{"compound": "Al2O3 on GaAs(001) (As-term.)", "system": "model's 2 Al atoms bonded to five O and one As in the amorphous Al2O3 in a stack", "method": "PBEsol on HSE06 geometries", "remark": "atoms' shifts narrowly missed their lab check; one small model of the interface; the frozen core made Al's shifts 12% off in test molecules", "mean initial-state Al 2p binding-energy shift (relative to the mean line inside the amorphous Al2O3) [eV]": 0.07, "lowest initial-state Al 2p binding-energy shift (relative to the mean line inside the amorphous Al2O3) [eV]": -0.23, "highest initial-state Al 2p binding-energy shift (relative to the mean line inside the amorphous Al2O3) [eV]": 0.37}
{"compound": "amorphous HfO2 between Ti3AlC(001) electrodes", "system": "model's 4 Al atoms bonded to eight Ti and one Hf in the electrode in a stack", "method": "PBEsol on r2SCAN geometries", "remark": "atoms' shifts narrowly missed their lab check; one small model of the interface; the stack's own moments are left out; the frozen core made Al's shifts 12% off in test molecules", "mean initial-state Al 2p binding-energy shift (relative to the mean line inside the electrode) [eV]": -0.27, "lowest initial-state Al 2p binding-energy shift (relative to the mean line inside the electrode) [eV]": -0.41, "highest initial-state Al 2p binding-energy shift (relative to the mean line inside the electrode) [eV]": -0.12}
{"compound": "Al2O3 on In0.5Ga0.5As(001) (As-term.)", "system": "model's 4 Al atoms bonded to four O and one As in the amorphous Al2O3 in a stack", "method": "PBEsol on HSE06 geometries", "remark": "atoms' shifts narrowly missed their lab check; one small model of the interface; the alloy is an ordered stand-in; the frozen core made Al's shifts 12% off in test molecules", "mean initial-state Al 2p binding-energy shift (relative to the mean line inside the amorphous Al2O3) [eV]": 0.22, "lowest initial-state Al 2p binding-energy shift (relative to the mean line inside the amorphous Al2O3) [eV]": -0.01, "highest initial-state Al 2p binding-energy shift (relative to the mean line inside the amorphous Al2O3) [eV]": 0.55}